Calculated properties

- diffusion of O on interstitial sites along the (110) twin boundary in NiSi of MnP type: RPBE (remark: not checked against measurements; some host atoms leave their sites in the lowest form) segregation energy relative to the same defect in bulk NiSi (negative = favourable) -0.64 eV